| Compound | Symmetry | Functional | Formation energy from the elements [eV/atom] |
|---|---|---|---|
| Rh₄PtSi₂ (rhodium platinum silicide) | No. 166 | HSE06 | -0.6 |